Calculated properties

Task: estimate the DFT-r2SCAN result for SnPd₂Ra [Pmmn, orthorhombic].
Answer: rigidity modulus 19 GPa and Young modulus 50 GPa

Q: What does DFT-r2SCAN give for Au₃Pt₂ [R3̄m, rhombohedral]?
A: The bulk modulus B is 193 GPa.

Q: What does DFT-r2SCAN give for La₁₃K₁₁N₂S₂₃ [Pm, monoclinic]?
A: The theoretical band-gap energy is 0.70 eV.

Q: What does DFT-r2SCAN give for Zn₂Ni₃Tm₆ [I4/mmm, tetragonal] (remark: 4f moments left out)?
A: The net magnetization is 0.00 μB/atom.

Task: estimate the r²SCAN+rVV10 result for the (101) surface of Ba3Sn(PF6)8 [Cm].
Answer: γ_surf 0.28 J m⁻²

Q: What does r²SCAN+rVV10 give for MgLi₂Br₄ [Fmmm, orthorhombic]?
A: The E_form is -1.71 eV/atom.

Task: estimate the derived from HSE06, and from the study of self-trapping (r²SCAN+rVV10, with the carrier's self-interaction removed), with any spin-orbit correction result for Na₁₅SrO(CN₂)₇(OH) [Cm, monoclinic].
Answer: theoretical energy gap, corrected for any spin-orbit coupling, minus the depth of the self-trapped hole (STH) state measured from the VBM 2.61 eV

Task: estimate the DFT-r2SCAN result for the CoSi₄(112) surface [I4/mmm, tetragonal] (no spin).
Answer: γ_surf 1.28 J m⁻²

Task: estimate the r²SCAN+rVV10 result for the PdLu₂(103) surface [I4/mmm, tetragonal].
Answer: γ_surf 1.25 J m⁻²

Q: What does DFT-r2SCAN give for the AlGe₁₄As(101̄1) surface [R3m, rhombohedral]?
A: The r2SCAN-calculated energy of nondissociative adsorption of NH₃ is -1.14 eV.

Task: estimate the DFT-r2SCAN result for Al₂GaCoO₆ [R3, rhombohedral].
Answer: bulk modulus B 252 GPa

Task: estimate the DFT-r2SCAN result for IrCa [I4₁/amd, tetragonal].
Answer: net magnetization 0.00 μB/atom

Q: What does DFT-r2SCAN give for ZrSiSe [P4/nmm, tetragonal]?
A: The ρ_calc is 5.86 g/cm³, the ΔE vs. competing phases is -87 meV atom⁻¹, the E_coh per atom is 5.50 eV/atom and the Fermi-level density of states is 0.09 per eV per atom.
Experimentally, it has a density of 5.98 g/cm³ (tetragonal, X-ray density).

Q: What does DFT-r2SCAN give for Ti4TaN5 [Immm]?
A: The mean atomic volume is 9.7 Å^3/atom.

Q: What does DFT-r2SCAN give for GaInCd₂Ge₂N₆ [P1, triclinic]?
A: The theoretical minimum direct band gap is 1.16 eV.

Task: estimate the DFT-r2SCAN result for In7Ga8Al16IrO48 [P2].
Answer: r2SCAN high-frequency relative permittivity 3.44